DFT results

1. Cd$_4$HgZnS$_6$ [P3m1], neutral V$_{S}$ defect (site 1 of 6), 36-atom cell, from the pure elements: PBEsol defect formation energy 2.81 eV
2. CuSn$_2$SeS$_3$ [R$\bar{3}$m], neutral Sn$_{S}$ defect, 28-atom cell, from the pure elements: PBEsol defect formation energy 1.34 eV
3. Sc3ZrO [Pm-3m], neutral O vacancy, 35-atom cell, from the pure elements: r2SCAN defect formation energy 5.56 eV
4. Nb$_3$Te$_2$ [I4/mmm], neutral V$_{Nb}$ defect (9-fold site), 25-atom cell, Te-rich: r2SCAN+D3(BJ) defect formation energy 1.44 eV
5. Ti$_2$MoRu [P4/mmm], neutral Mo$_{Ti}$ defect, 32-atom cell, from the pure elements: PET-OMat-S (machine-learned potential) defect formation energy 0.46 eV
6. RuBr$_3$ [P6$_3$/mcm], neutral Br$_{i}$ defect, 24-atom cell, Ru-rich: rVV10 defect formation energy 2.22 eV
7. Ca$_2$Ni$_4$ZnP$_3$ [P$\bar{4}$m2], neutral C$_{i}$ defect, 30-atom cell, from the pure elements: PET-OMAD-S (machine-learned potential) defect formation energy 2.17 eV
8. PbOsO3 [I41/amd], neutral Os interstitial, 40-atom cell, from the pure elements: r2SCAN+SOC (remark: doubtful: it includes the strain energy of another functional's geometry) defect formation energy 4.11 eV
9. Sc$_3$Ga [Pm$\bar{3}$m], neutral V$_{Ga}$ defect, 32-atom cell, Sc-rich: SevenNet-0 (machine-learned potential) defect formation energy 1.10 eV
10. La$_2$CuZnSi$_2$ [P$\bar{6}$m2], neutral V$_{La}$ defect, 24-atom cell, from the pure elements: PBEsol defect formation energy 4.08 eV
11. CoPt4Ni3Si4 [Pm], neutral H interstitial, 24-atom cell, from the pure elements: HSE06 (remark: doubtful: it includes the strain energy of another functional's geometry) defect formation energy 0.81 eV
12. NaBH$_3$ [P$\bar{1}$], neutral B$_{i}$ defect, 60-atom cell, from the pure elements: SevenNet-l3i5 (machine-learned potential) defect formation energy 1.37 eV
13. PtNi$_2$Si$_3$ [R3m], neutral V$_{Pt}$ defect, 24-atom cell, from the pure elements: PET-OMat-S (machine-learned potential) defect formation energy 1.89 eV
14. Mg$_{13}$Co [C2/m], neutral V$_{Mg}$ defect (site 2 of 5), 28-atom cell, Mg-rich: PBEsol defect formation energy 0.87 eV
15. Ti$_3$Bi [C2], neutral V$_{Ti}$ defect (11-fold site), 32-atom cell, Ti-rich: PBEsol defect formation energy 1.78 eV
16. TaW$_4$MoN$_6$ [P$\bar{6}$m2], neutral V$_{N}$ defect (next to 3 Mo and 3 W), 48-atom cell, from the pure elements: r2SCAN defect formation energy 0.11 eV